Calculated properties

Formula, Symmetry, Case, Theory, Remark, Result
the reaction Ru(hfac)* + H* → Ru* + Hhfac* on Ru(0001), -, "Hhfac: hexafluoroacetylacetone (enol), hfac: hexafluoroacetylacetonate", rev-vdW-DF2, "the barrier may be far too high, as the path may not begin at the reactant's lowest pose; an earlier saddle may be higher", "d_TS(Ru-O), breaking bond 2.65 Å; net Bader charge of the adsorbate at the transition state -1.16 e"
MoSi2, I4/mmm, "Cl trapped at a vacancy of Mo, Cl uptake from HCl with H2 evolution, at a site bordered by 5 Si, counting the cost of creating the vacancy by moving one Mo to its elemental phase", r²SCAN+rVV10 on rescaled r²SCAN geometries, not checked against measurements; vacancy energies converge slowly with the cell's size in this crystal, solution energy E_sol excluding zero-point energy 7.26 eV; dissolution energy with r2SCAN zero-point correction 7.26 eV
monoclinic ZrO2, -, "Zr-site Os, charge state +1, total spin 3/2, approximate point group C1", r²SCAN on HSE06 geometries, -, sum of O atomic spin populations 0.90 electrons; sum of Os atomic spin populations 2.02 electrons; sum of Zr atomic spin populations 0.07 electrons
gaseous In(NEtMe)2, -, name: bis(ethylmethylamido)indium, binary-encounter-Bethe (BEB) theory on G0W0 levels//ωB97X-D3(BJ), not checked against measurements, total electron-impact ionization cross section at 50 eV 27.3 Å²; total electron-impact ionization cross section at 70 eV 28.7 Å²; total electron-impact ionization cross section at 100 eV 27.8 Å²; total electron-impact ionization cross section at 200 eV 22.1 Å²; total electron-impact ionization cross section at 500 eV 13.0 Å²; total electron-impact ionization cross section at 1000 eV 7.94 Å²
W, Pm-3n, dissolved Nb, PBEsol on r²SCAN geometries, the same calculation in r2SCAN missed its lab check on differences between solutes, "equilibrium activation enthalpy of vacancy-assisted diffusion, with its most stable site as the zero of energy 6.66 eV"
amorphous phase of In-Ga-Zn-O with 2:3:1 cation stoichiometry, -, "H atom (neighbours Zn at 1.74 Å (which has 4 O), Zn at 1.96 Å (5 O), In at 2.44 Å (5 O); nearest O at 2.65 and 2.75 Å) at interstitial H (charge -1; as H on metal; nearest metals Zn at 1.7 Å, Zn at 2.0 Å, In at 2.4 Å, In at 2.8 Å and Ga at 3.6 Å)", LAK on r²SCAN geometries, "such values missed their lab check, which had only other elements; a learned potential made the glass; usually not the lowest form at this charge; includes a lasting rearrangement of the glass", ²H quadrupole coupling constant C_Q 0.037 MHz; asymmetry η_Q of the quadrupole coupling tensor 0.47
Rh(acac)3* ⟶ Rh(acac)2* + acac* over Rh(111) at a precoverage of 3.2 C2H5 nm⁻², -, "1.57 nm² cell, acac: acetylacetonate", harmonic transition-state theory on optB88-vdW//rev-vdW-DF2, "the same calculation in rev-vdW-DF2 missed its lab check on clean surfaces' barriers; DFT didn't follow the whole path; may be too fast, as any rise to the separated fragments isn't counted", log10 k_f(200 °C) in s⁻¹ -2.3; log10 k_f(300 °C) in s⁻¹ 0.5; log10 k_f(400 °C) in s⁻¹ 2.5
Nb3Al, Pm-3n, "free-standing 1.02 nm diameter [100] nanowire, 24-atom Al6Nb18 repeat unit, axial transport at 300 K", r2SCAN, "not checked against measurements; magnetic here, unlike the bulk, perhaps spuriously", G_ball 3.02 G₀; area-specific ballistic conductance G_bal/A 0.288 ×10¹⁵ S/m²; Sharvin conductance per unit area relative to the bulk value 0.298; σ/σ_bulk (same constant τ) 0.215; relative contribution of the majority spin channel to the total ballistic conductance 75 %
anatase TiO2 supercell of 16 formula units with 2 La and 1 W substituting for Ti, -, "energetically preferred among sampled configurations, mechanically free, P1 structure", r²SCAN+rVV10, not checked against measurements, mean Ti–X distance (X = bonded atom) 1.936 Å; shortest Ti–ligand distance 1.757 Å; effective coordination number (ECN) of titanium 5.6; greatest distance of any Ti atom from its ideal site 0.44 Å; mean W–X distance (X = bonded atom) 1.889 Å; shortest W–ligand distance 1.777 Å
H transfer to the surface (SiH2Cl2* → SiHCl2* + H*) on the Si-terminated (112) slab of tetragonal WSi2 with a preadsorbed F layer of 14.5 atoms nm⁻², -, 1.24 nm² of surface per periodic cell, r²SCAN+rVV10//rev-vdW-DF2, the same calculation in rev-vdW-DF2 missed its lab check on clean surfaces' barriers; the layer has a lower arrangement that the search missed; the surface itself rearranges; counts from the reactant's rearranged layer; may include a further rebuilding of the surface, "E_TS relative to the gas-phase reactant 0.63 eV; coverage-induced shift of the transition-state energy from its clean-surface value, both relative to the gas phase 0.72 eV"
Al4Sb3As, P-43m, "C on Al's site, an ordered alloy, with the pure elements as reservoirs", HSE06, not checked against measurements, midgap formation energy 5.05 eV; stable charge state q at midgap E_F 1 e; formation energy at the VBM for charge state +1 4.34 eV; formation energy at the VBM for charge state 0 5.16 eV; formation energy at the VBM for charge state -1 6.26 eV
slab of Pca2_1 Hf0.5Zr0.5O2(111) in contact on both sides with the (111) surface of short-circuited platinum electrodes, -, "6 cation planes thick, ordered alloy, fcc Pt strained to fit the film, abrupt single-domain model, polarization counted from cubic fluorite, with 1/2 O added for each outermost cation at its top interface, polarized away from the top interface", RPBE on r²SCAN+rVV10 geometries, not checked against measurements; an electrode reconstructed; an electrode reconstructed in the reference capacitor, "shift in the top-electrode electron injection barrier, referenced to the stoichiometric interface 0.73 eV"
amorphous phase of In-Ga-Zn-O with 1:2:1 cation stoichiometry, -, "Zn atom (bonded to 4 O; 3.59 Å from the defect) at an O vacancy (charge +2; the missing O was bonded to 2 Ga and 1 Zn; nearest metals Ga at 2.5 Å, Zn at 2.7 Å, Ga at 2.7 Å, Ga at 2.9 Å and Ga at 3.1 Å)", r2SCAN, such values missed their lab check; a learned potential made the glass, C_Q(⁶⁷Zn) -35.7 MHz; asymmetry η_Q of the quadrupole coupling tensor 0.20
amorphous Ga-Zn oxide (Ga:Zn = 1:1), -, O atom (of those within 4 Å) whose 1s level changes most at interstitial H (charge -1), LAK on r²SCAN geometries, such values missed their lab check; a learned potential made the glass; some sites aren't minima in HSE06; some sites include a lasting rearrangement of the glass; most sites probably have a lower form, average absolute ¹⁷O quadrupole coupling constant C_Q for the 8 sites where O is bonded to 1 Ga and 2 Zn 4.03 MHz; average absolute ¹⁷O quadrupole coupling constant C_Q for the 6 sites where O is bonded to 1 Ga and 3 Zn 3.12 MHz
rutile (TiO2), -, "Ti-site Os, charge +2, spin 1, about C2h symmetry, nucleus: Ti with 6 O at 1.90 to 2.10 Å, 3.65 Å from the atom with the most spin, mean of 2 alike", DD-PBE0 on HSE06 geometries, "not checked against measurements; the sign means little, as η is near 1", C_Q(⁴⁷Ti) -22.3 MHz
a-Ga-Zn-O (cation ratio Ga:Zn = 1:2), -, "Zn atom (with a share of the trapped electrons; neighbours O at 1.93, 2.02 and 2.17 Å; nearest metal Zn at 2.43 Å; 1.61 Å from the defect) at an O vacancy with one H 2.6 Å away (charge -1; as H on metal; the missing O was bonded to 4 Zn; the metals nearest to the vacant site are Zn at 1.5 Å, Zn at 1.6 Å, Zn at 1.8 Å, Zn at 2.1 Å and Zn at 3.5 Å)", LAK ΔSCF on r²SCAN geometries, "not checked against measurements; a learned potential made the glass; metals trap two of the electrons, and in HSE06 such forms are almost never as stable as charge +1; without the cell's charged background, about 0.2 eV higher per unit of positive charge", "E_B(Zn 2p) − ⟨E_B(Zn 2p, defect-free film)⟩ -0.21 eV"
H–Ge(100)(2×1) with one Ge–H bond per dimer atom, -, "surface Ge atom (bonded to 3 Ge, and to Ga of the adsorbate; 0.1 Å above the adsorbate-free surface's top heavy atom) beside the adsorbed product of the step Ge-H* + GaMe3 → Ge-GaMe2* + CH4, coverage 0.78 × 10¹⁴ cm⁻²", r²SCAN ΔSCF on r²SCAN+rVV10 geometries, "its lab check passed, but had no case like this; a 3p hole stands in for the 3d one; the product may have lower forms", "Ge 3d5/2 BE (vs. E_vac of the adsorbate-free surface, one-point calibration to experiment) 33.47 eV; Ge 3d5/2 binding energy shift relative to the substrate peak -0.19 eV; Ge 3d5/2 core-level shift excluding final-state screening, relative to the same line of the substrate -0.25 eV; core-hole screening contribution to the Ge 3d5/2 BE shift relative to the substrate signal 0.06 eV"
[Fe(H2O)6]³⁺(aq) + C6H12NO4⁻(aq) ⇌ [Fe(C6H12NO4)(H2O)2]²⁺(aq) + 4 H2O, -, "ligand, in any protonation state: bicinate", r²SCAN-D4/SMD//B3LYP-D4 with no outer waters, the same calculation in ωB97M-V/SMD missed its lab check; the method's mean absolute error on like measurements is 10.1 log units, log10 of the stability constant at 25 °C 27.1
zinc-blende GaP, F-43m, "Hf migration by the vacancy mechanism, path: the lowest for long-range travel, on Ga's site, paired with a vacancy of Ga, charge -2", r2SCAN, not checked against measurements, diffusion barrier 2.13 eV
breakdown of B2 already adsorbed on mixed cobalt/silicon-terminated CoSi(100) into 2 adsorbed boron atoms, -, -, harmonic transition-state theory on rev-vdW-DF2, this method missed its lab check on barriers; the surface itself rearranges; the saddle has no imaginary mode on a rigid slab, log10 k_f(200 °C) in s⁻¹ -6.3; log10 k_f(300 °C) in s⁻¹ -2.9; log10 k_f(400 °C) in s⁻¹ -0.4
exchange reaction MoO2Cl2(g) + Ga(CH3)3(g) → MoO2(CH3)Cl(g) + Ga(CH3)2Cl(g), -, -, transition-state theory with Eckart tunneling on PW6B95-D3(BJ)//ωB97X-D3(BJ), "not checked against measurements; overstated, as the saddle lies below the reactants", common logarithm of the high-pressure limiting rate coefficient in cm³ molecule⁻¹ s⁻¹ at 100 °C -15.1; common logarithm of the high-pressure limiting rate coefficient in cm³ molecule⁻¹ s⁻¹ at 200 °C -15.1; common logarithm of the high-pressure limiting rate coefficient in cm³ molecule⁻¹ s⁻¹ at 300 °C -15.1; common logarithm of the high-pressure limiting rate coefficient in cm³ molecule⁻¹ s⁻¹ at 400 °C -15.1
MgZn7Se8, F-43m, "Mg-site Ru, ordered alloy, chemical potentials referenced to the elemental phases", rev-vdW-DF2 with HSE06 band edges, not checked against measurements, midgap formation energy 4.51 eV; stable charge state q at midgap E_F 1 e
TiN(100) (clean surface), -, "N atom (in C3H10NSi; bonded to H and Si, and to Ti of the surface) of the adsorbed product of the step SiMe3(NHSiMe3) → SiMe3* + NHSiMe3*, coverage 0.86 × 10¹⁴ cm⁻²", r²SCAN ΔSCF on r²SCAN+rVV10 geometries, "its lab check passed, but had no case like this; the program warned about the relaxation's electronic state; the product may have lower forms", "N 1s core-level shift excluding final-state screening, relative to the same line of the substrate -1.13 eV"
vitreous Ta3N5, -, "reaction Ta-N + NH3 → Ta-NH2 + H-N of one molecule with one Ta-N bond, one representative scissile bond (2.08 Å), attacked Ta centre bound to 6 N, leaving-group N bound to 4 Ta at 99°, 103° and 110° to the scissile bond", r²SCAN+rVV10, this method missed its lab check on reaction energies; a learned potential made the glass; other bonds change too; the search is unsure in glasses with a metal; the molecule splits at another bond first; the attacked bond doesn't fully break; the search may have missed a lower form, E(product) − E(empty glass) − E(free molecule) 1.56 eV